According to optB88-vdW on rev-vdW-DF2 geometries, an ordered monolayer of the sulfonic acid C8H18O3S (R-SO3H → RSO3* + ½ H2, R = octyl) on bare Ru(0001) (3.97 molecules per nm², 1 per cell) (remark: not checked against measurements; noisy by about 0.05 eV) has a work function of the bare surface of 5.32 eV.

At the r2SCAN-D4//ωB97X-D3(BJ) level, the gas-phase dissociative ionization e⁻ + BH3(PMe3) → BH3⁺ + PMe3 + 2 e⁻ (remark: not checked against measurements) shows a thermochemical threshold E_th(0 K) of 13.56 eV.

According to DFT (r2SCAN), an O atom (bonded to 1 In and 2 Zn; 3.48 Å from the defect) at an O vacancy (charge +2; the missing O was bonded to 1 In and 3 Zn; nearest metals Zn at 2.0 Å, Zn at 2.2 Å, Zn at 2.5 Å, In at 2.6 Å and Zn at 3.4 Å) in amorphous InZnO_x (In/Zn = 1/1) (remark: such values missed their lab check; a learned potential made the glass) has a ¹⁷O quadrupolar coupling constant C_Q of 3.57 MHz and an asymmetry parameter η of the electric field gradient tensor of 0.82.

At the scalar-relativistic r2SCAN level, a two-atom system of uncharged Be and Mn in free space (lowest electronic state found, spin-unrestricted) shows a N↑ − N↓ at 0.8 Å separation of 1, a N↑ − N↓ at 0.9 Å separation of 3, a N↑ − N↓ at 1 Å separation of 3 and a N↑ − N↓ at 1.1 Å separation of 3.

At the rev-vdW-DF2//r2SCAN+rVV10 level, an inhibitor layer of thiophene (bound by thiophene → C4H3S* + ½ H2) on clean (111) surface of copper (1.48 nm² cell) (remark: r2SCAN+rVV10 missed its lab check on layers' densities and losses; the full layer is unfavourable at 200 °C and 100 Pa) shows a saturation coverage θ_sat (filled until no sites remain or further molecules gain over 0.5 eV less than the first) of 4.7 molecules per nm².

At the HSE06 on r2SCAN geometries level, an O vacancy (charge +1; the missing O was bonded to 1 In, 1 Ga and 2 Zn; nearest metals Zn at 1.9 Å, Ga at 2.0 Å, In at 2.5 Å, Zn at 2.9 Å and Ga at 3.7 Å) in InGaZnO4 quenched into the amorphous state at 3 K ps⁻¹ (remark: not checked against measurements; a learned potential made the glass; this form is never the stable one in HSE06) shows a standard deviation σ of the entire In, Ga and H hyperfine pattern in ESR of 127.6 mT, a standard deviation σ of the entire In, Ga and H hyperfine pattern in ESR after removing the nucleus with the largest contribution of 14.8 mT and a spin PR (fraction of the ~170-atom supercell) of 0.027.

At the HSE06-D3(BJ)//r2SCAN+rVV10 level, the reaction NH3(g) → NH2* + H* (dissociative adsorption) at neighbouring atoms of two dimers in one row (bare Si and bare Si) on otherwise H-passivated Si(001)-2×1 surface (2.36 nm² cell) (remark: r2SCAN+rVV10 missed its lab check on barriers) shows an activation energy from the adsorbed state of 0.50 eV, a transition-state energy relative to the separated reactants of -0.89 eV and a reverse activation barrier E_a(rev) of 1.57 eV.

According to RPBE-D3//r2SCAN+rVV10, SiMe3(NMe2) adsorbed on Ge(100)-(2×1), with one OH and one H on each dimer, and every OH on the same side of the row (coverage 0.78 per nm², intact) (remark: not checked against measurements) has an energy of adsorption, negative when adsorption is favorable of -0.77 eV.

According to HSE06 ΔSCF, a Si atom (bonded to 4 Si at 2.33 to 2.37 Å; 1.8 Å into the Si from the interface) in a stack of HfO2/Si(001) (remark: atoms' shifts narrowly missed their lab check; one small model of the interface; the frozen core made Si's shifts 12% too large in test molecules) has a Si 2p chemical shift from the average binding energy in the bulk-like region of the elemental Si of -0.24 eV.

At the transition-state theory on ωB97M-V//r2SCAN+rVV10 level, MoO2Br2 adsorbed on model SiOCH: methylated a-SiO2, 2.8 Si-CH3 nm⁻², 1.4 OH nm⁻² (1.45 nm² cell) (remark: not checked against measurements; one patch of a glass that a learned potential made; the slab may have a lower form) shows an Arrhenius activation energy for molecular desorption (250 °C) of 0.61 eV, a 150 °C rate constant for desorption as the intact molecule, as log10(k/s⁻¹) of 10.2, a 250 °C rate constant for desorption as the intact molecule, as log10(k/s⁻¹) of 11.6, a 350 °C rate constant for desorption as the intact molecule, as log10(k/s⁻¹) of 12.5 and a 450 °C rate constant for desorption as the intact molecule, as log10(k/s⁻¹) of 13.1.

At the r2SCAN+rVV10 level, polar orthorhombic (Pca21) Hf0.5Zr0.5O2 with Ca on 3.12% of the cation sites and compensating vacancies on 1.56% of the O sites ((001) film at -3% biaxial strain, one quasi-random Zr16Hf15CaO63 cell, uniform polarization reversal with oxygen crossing the cation planes, through Pbcm) shows a transition-state volume per cation of 32.31 Å³ and a calculated E_gap (at the transition state) of 3.78 eV.

According to DFT (r2SCAN), an O atom (bonded to 1 Ga and 2 Zn; 2.71 Å from the defect) at an O vacancy holding two H (charge 0; as two H on metals; the missing O was bonded to 1 In and 3 Zn; nearest metals Zn at 1.9 Å, Zn at 2.1 Å, In at 2.1 Å, Zn at 2.8 Å and Zn at 3.3 Å) in amorphous oxide with a metal composition of In:Ga:Zn = 3:1:1 (remark: such values missed their lab check; a learned potential made the glass; the sign means little, as η is near 1) has a ¹⁷O quadrupolar coupling constant C_Q of 4.29 MHz and an asymmetry parameter η of the electric field gradient tensor of 0.98.

According to r2SCAN+rVV10, AlMe2Cl adsorbed on fluorinated MgO(111), with 13.1 bridging F per nm² (coverage 1.09 per nm², intact) (remark: not checked against measurements) has an adsorption energy referenced to ½ [Me2AlCl]2 of 0.24 eV.

At the r2SCAN-D4//PBE0-D3(BJ) level, the gas-phase reaction POCl3 + NH3 → POCl2(NH2) + HCl (remark: not checked against measurements; the barrier from the reactants' complex may be much higher) shows a one-step activation enthalpy at 298 K relative to the separated reactants of 89.5 kJ/mol.

At the DFT (r2SCAN) level, the Sn–N complex (Sn(Hf)–N(i)) in baddeleyite-type hafnia (charge -1, at a 3-fold site of O, C1 symmetry) shows a d(N–O) at the defect of 1.450 Å and a net spin magnetic moment of 0 μ_B.

According to PBEsol ΔSCF on r2SCAN+rVV10 geometries, a Cl atom (bonded to Al; one of 3 alike) of intact adsorbed AlCl3 on amorphous Si3N4 bearing 4.3 NH2 groups and 4.3 NH groups per square nanometer (coverage 0.86 per nm²) (remark: its lab check passed, but had no case like this; one small patch, and a learned potential made the glass; the surface is metastable, as it has a lower form) has a Cl 2p3/2 BE (vs. E_vac of the adsorbate-free surface, one-point calibration to experiment) of 203.03 eV.

At the LC-ωPBE-D3(BJ)/SMD//B3LYP-D4 with no outer waters level, the binding equilibrium C6H5O7³⁻ + [Mn(H2O)6]²⁺ ⇄ [Mn(C6H5O7)(H2O)4]⁻ + 2 H2O (aqueous) (ligand, in any protonation state: citrate) (remark: the same calculation in ωB97M-V/SMD missed its lab check; the method's mean absolute error on like measurements is 8.8 log units) shows a log10 of the complex formation constant at 25 °C of 14.8.

At the r2SCAN+rVV10 level, the reaction Si-N + H2O → Si-OH + H-N of one molecule with one Si-N bond in non-crystalline Si2N2O (at one 1.75 Å bond picked as typical, with the attacked Si bonded to 4 N, and the leaving N to 3 Si at angles of 90° and 151° to the bond, with the molecule beside it, before it reacts) (remark: a learned potential made the glass; other bonds change too) shows a Si–N distance (attacked atom to leaving atom) of 1.75 Å, a distance between the attacked Si and the O of the molecule of 3.82 Å, a d(O_molecule–H_transferred) of 0.98 Å and a distance d(N–H) between the leaving and transferred atoms of 3.13 Å.

At the rev-vdW-DF2 level, the reaction SiH3SiH* → SiH3* + SiH* on Si/Ti-terminated C54-TiSi2(131) (axes a < b < c) shows a length of the breaking Si-Si bond at the TS of 3.07 Å, a magnitude of the TS imaginary frequency with the slab atoms held fixed of 118 cm⁻¹, a q_ads(TS), net Bader charge of -0.81 e and a change in forward activation energy on including zero-point energy of -0.01 eV.

According to r2SCAN+rVV10, Hf (single atom) / free-standing pristine 1L 1T-ZrS2 (remark: this method missed its lab check; may not be converged) has a depth of the deepest binding site below the free-atom energy (positive if bound) of 5.52 eV, a transition-state energy relative to the isolated atom, for passage through the sheet of -3.23 eV, an energy of the Hf atom at its global minimum site, bulk Hf as reference of 1.17 eV and an energy relative to bulk Hf at the transition state for passing through of 3.46 eV.

According to r2SCAN-D4/SMD//B3LYP-D4 with 12 explicit outer waters, the reaction [La(OH)3(H2O)5] ⇌ [La(OH)4(H2O)2]⁻ + 2 H2O + H⁺ in aqueous solution (remark: the same calculation in ωB97M-V/SMD missed its lab check; the method's mean absolute error on like measurements is 2.6 log units) has an acid ionization constant (pK_a) at 25 °C of 12.3.

According to DFT (PBEsol), polar orthorhombic (Pca21) Hf0.5Zr0.5O2 with Ti on 6.25% of the cation sites ((001) film at +3% biaxial strain, one quasi-random Hf15Zr15Ti2O64 cell, lowest unconstrained path found for polarization reversal in 32 formula units) (remark: not checked against measurements; the path passes a structure below both polar states; its saddle is one of uniform reversal) has a ferroelectric switching barrier of 3.3 meV per formula unit.

According to DFT (r2SCAN), a freestanding 0.63 nm (110) film of cubic ruthenium aluminide (RuAl) [Pm-3m] (3 atomic layers, with 7.9 Cl atoms/nm² adsorbed in an ordered layer on the top face, 300 K, current along [001], by projection on atomic spheres) (remark: magnetic here, unlike the bulk, perhaps spuriously; functionals differ widely on its moments; the adsorbed atoms are so close that they probably repel and overlap) has a ballistic conductance projected onto the Cl adsorbate, normalized to the total of 1.6 %, a fraction of the ballistic conductance carried by layer 1 from the top (Al/Ru) of 29.3 %, a fraction of the ballistic conductance carried by layer 2 from the top (Al/Ru) of 31.9 % and a fraction of the ballistic conductance carried by layer 3 from the top (Al/Ru) of 37.2 %.

According to r2SCAN-D4//PBE0-D3(BJ), the gas-phase reaction NbCl4(NEt2) → NbCl4 + NEt2 (remark: not checked against measurements) has a bond-breaking enthalpy at 298 K of 240.6 kJ/mol.

At the hybrid DFT (HSE06) level, Ag_Sn defect in a free-standing 1T-SnS2 monolayer (remark: such sites, shapes and spins missed their lab check) shows a total magnetic moment (spin only) in charge state 0 of 1 μ_B, an Ag–S bond length to the nearest neighbor (q = 0) of 2.43 Å, a net atomic charge of Ag from Bader analysis, charge state 0 of 0.61 e, a total magnetic moment (spin only) in charge state -1 of 0.0 μ_B, an Ag–S bond length to the nearest neighbor (q = -1) of 2.41 Å and a net atomic charge of Ag from Bader analysis, charge state -1 of 0.61 e.

According to rev-vdW-DF2, Si in place of one Ni atom in the top plane of the ferromagnetic Ni(111) surface (remark: this method missed its lab check on pure metals) has a ΔE for host + Si(s) → host with Si replacing one Ni + Ni(s, ferromagnetic) of -1.87 eV and an E_seg (vs. equivalent site 4.0 Å deep, negative when this site is preferred) of -0.31 eV.

At the r2SCAN+rVV10 level, the reaction Cu* + 2 Cl* + 2 Hdmae(g) → Cu vacancy + Cu(dmae)2(g) + 2 HCl(g) (dmae = 2-dimethylaminoethoxide) at a top Cu atom (originally bonded to 4 Cl) on CuCl2(001) (1.67 nm² cell) (remark: this method missed its lab check on which materials etch; a lower magnetic state may exist) shows a net reaction energy per atom removed of 3.44 eV.

According to rev-vdW-DF2, the reaction CH3OH* + Cl* → CH3O* + HCl* on the Mo(110) surface (remark: not checked against measurements) has a Δ_rE for separately adsorbed species of 0.91 eV.

At the LC-ωPBE-D3(BJ)/SMD//B3LYP-D4 with no outer waters level, the aqueous equilibrium [B(OH)4]⁻ + C2H4O2 ⇌ [B(C2H3O2)(OH)3]⁻ + H2O (ligand, in any protonation state: acetate) (remark: not checked against measurements, and ωB97M-V/SMD's mean absolute error on binding constants is 8.1 log units) shows a log10 equilibrium constant (25 °C) of 3.0.

According to r2SCAN+rVV10, MoCl5 adsorbed on a full inhibitor layer of pentanenitrile (bound by BuCN → C5H8N* + ½ H2; 2.7 per nm²) on clean (110) surface of tungsten (1.48 nm² cell) (remark: not checked against measurements) has a molecular adsorption energy (negative if bound) of -2.10 eV.

At the r2SCAN+rVV10 level, interstitial Fe in 2H-MoS2 [P63/mmc] shows a nearest-neighbor Fe-S distance (charge state +2) of 2.41 Å, a nearest-neighbor Fe-S distance (charge state +1) of 2.15 Å, a nearest-neighbor Fe-S distance (charge state 0) of 2.11 Å and a nearest-neighbor Fe-S distance (charge state -1) of 2.09 Å.

At the rev-vdW-DF2 level, a Me-amd overlayer on the mixed Al/Rh-terminated (110) face of RhAl (1.01 nm² cell, Me-amd: N,N'-dimethylacetamidinate) (remark: not checked against measurements; a forced packing, past saturation) shows an integral formation energy per adsorbate at 4.9 nm⁻² coverage, vs. CH4(g), NH3(g) and H2(g) of 4.46 eV.